Crystal  Symmetry  Case  Theory  Remark  Result  observed
ordered ZnSe₀.₅Te₀.₅  Pm, monoclinic  -1.5% biaxial strain in the (001) plane  PBEsol  -  reciprocal of the direction-averaged inverse hole effective mass 0.201 m_0; strain-induced change in total energy 4.668 meV per atom; average in-plane normal stress (+ tensile, − compressive) -1.834 GPa  -
ordered In₀.₅Al₀.₅As  P3m1, trigonal  -  GLLB-SC  -  reciprocal of the direction-averaged inverse hole effective mass 0.219 m_0  -
H₁₂CuSiN₂O₆  P-1, triclinic  -  r²SCAN  -  reciprocal of the direction-averaged inverse hole effective mass 1.887 m_0; largest on-site spin moment 0.655 μ_B  -
molybdenum(IV) sulfide (MoS₂)  -  two-dimensional (2D) nanosheet, +1.5% biaxial strain in its plane  PBE  -  reciprocal of the direction-averaged inverse hole effective mass 2.223 m_0; strain-induced change in total energy 6.405 meV per atom; mean in-plane stress (σ_xx + σ_yy)/2 (negative in compression) 2.341 N/m  -
Ga₃P₂As  P3m1, trigonal  -1.6% biaxial strain in the (0001) plane  PBEsol  -  reciprocal of the direction-averaged inverse hole effective mass 0.176 m_0; strain-induced change in total energy 6.574 meV per atom; average in-plane normal stress (+ tensile, − compressive) -3.111 GPa  -
MgCdZn2O4  P1  -  r²SCAN  -  reciprocal of the direction-averaged inverse hole effective mass 0.782 m_0; relative energy vs. Amm2 ordering -6.237 meV per atom  -
Ga₆P₅As  P-4m2, tetragonal  -  revPBE  -  reciprocal of the direction-averaged inverse hole effective mass 0.206 m_0  -
KBaTiBiO₆  F-43m, cubic  at 12 GPa  revPBE  -  reciprocal of the direction-averaged inverse hole effective mass 1.249 m_0  -
InGaAlP₃  P3m1, trigonal  -2% biaxial strain in the (0001) plane  PBE  -  reciprocal of the direction-averaged inverse hole effective mass 0.270 m_0  -
AgMgHBr₂  Pmmm, orthorhombic  -  PBE  -  reciprocal of the direction-averaged inverse hole effective mass 0.924 m_0  -
Zr3HfO8  Pmm2  -  RPBE  doubtful  reciprocal of the direction-averaged inverse hole effective mass 1.628 m_0  -
rutile titanium(IV) oxide  P4₂/mnm, tetragonal  -  LDA  -  reciprocal of the direction-averaged inverse hole effective mass 3.553 m_0  TiO2 (anatase, I41/amd): hole mass = 0.8 m_e
ordered Hf₀.₅Ti₀.₅O₂  Pmmn, orthorhombic  -  PBE  doubtful  reciprocal of the direction-averaged inverse hole effective mass 1.210 m_0  -
TeMoO₆  I4/m, tetragonal  -  PBEsol  doubtful  reciprocal of the direction-averaged inverse hole effective mass 1.697 m_0  -
c-hafnium dioxide  -  -  PBE  -  reciprocal of the direction-averaged inverse hole effective mass 0.713 m_0  -
In₂GaAl₂P₅  R3m, rhombohedral  -  PBEsol  -  reciprocal of the direction-averaged inverse hole effective mass 0.244 m_0  -